Simulation summary

Calculations on the lithium scandium tin germanide Li3Sc3SnGe2 (space group P-62m) with r2SCAN yield a density of states at the Fermi level of 0.12 per eV per atom.
With r2SCAN, we obtain for the zirconium chromium cobalt carbide Zr2Cr4Co3C3 (space group C2/c) a density of states at the Fermi level of 0.60 per eV per atom.
Calculations on the ytterbium yttrium selenide YbYSe3 (space group Cmcm) with r²SCAN+rVV10 yield a density of states at the Fermi level of 0.36 per eV per atom.
With r2SCAN, we obtain for Pt4AuZn10 intermetallic (space group R-3m) a density of states at the Fermi level of 0.27 per eV per atom.
Calculations on ZrMnNiAl5 (space group I4mm) with r2SCAN yield a density of states at the Fermi level of 0.57 per eV per atom.
With r2SCAN, we obtain for the calcium manganese cobalt carbide CaMnCoC2 (space group I-4m2) a density of states at the Fermi level of 0.51 per eV per atom.
Calculations on the hafnium titanium indium boride HfTi2InB (space group P4/mmm) with r2SCAN yield a density of states at the Fermi level of 0.27 per eV per atom.
Calculations on La4Ni3Zn intermetallic (space group Pmm2) with r2SCAN yield a density of states at the Fermi level of 0.90 per eV per atom.